{"compound": "bare Mo(110) against amorphous Si3N4 having 4.3 NH2 and 4.3 NH sites per nm²", "system": "initial uptake of MoCl5 after the inhibitor butyl(dimethylamino)dimethylsilane (100 Pa; a layer with a one-molecule gap in each cell wherever it stays), precursor at 10 Pa", "method": "transition-state theory on r2SCAN+rVV10 (no better than guessing on published processes)", "remark": "this method missed its lab check on sticking probabilities; first steps on ideal surfaces, not a film's selectivity; one patch of a glass that a learned potential made; the slab has a lower form; this approach missed its lab check on selectivity; uptake on Mo(110) is rough; uptake on Si3N4 may be too high", "log10 of the uptake rate on Mo(110) over that on Si3N4 (250 °C)": 0.0, "log10 of the uptake rate on Mo(110) over that on Si3N4 (400 °C)": 0.1, "log10 of the uptake rate on Mo(110) over that on Si3N4 (550 °C)": 0.5}
{"compound": "gaseous GeCl4(py)⁺", "system": "doublet, in loosely held pieces, cation of: tetrachloro(pyridine)germanium", "method": "ωB97X-D3(BJ)", "remark": "DFT may falsely share the charge between the ion's pieces", "zero-point energy [eV]": 2.614}